Computed values

Crystal	Case	Method	Remark	Shortest Mo–Cl bond [Å]	Maximum Mo–Cl bond length [Å]	Distance from Mo to the nearest surface Au atom [Å]	Longest Mo–Au bond length to the surface [Å]	Vertical position with respect to the top non-H surface atom prior to adsorption [Å]
bare (111)-oriented gold surface	Mo atom (in Cl4Mo; bonded to 4 Cl, and to 2 Au of the surface) of the adsorbed product of the step MoCl5 → MoCl4* + Cl*, surface coverage 0.86 nm⁻²	r2SCAN+rVV10	the real surface's full reconstruction is left out; the product may have lower forms	2.25	2.43	2.64	3.12	2.5